Computed values

crystal & space group & theory & remark & Fermi surface area summed over both spins [Å⁻²] & mean Fermi velocity [×10⁵ m/s] & density of states at the Fermi level [states/(eV atom)] \\
\hline
4H-elemental silver & No. 194 & RPBE & not checked against measurements & 34.0 & 13.9 & 0.291 \\